Task: estimate the r2SCAN+rVV10 result for orthorhombic PbSnSe2 in Amm2, orthorhombic (+1% uniaxial strain along [010]).
Answer: maximum first-shell Pb–neighbour separation r_max 3.060 Å and average lateral strain -0.294 %

Q: What does HSE give for BaZrPbO5 in C2/c (-0.5% biaxial strain in the (100) plane)?
A: The maximum first-shell Pb–neighbour separation r_max is 2.042 Å and the (100) out-of-plane strain is 0.180 %.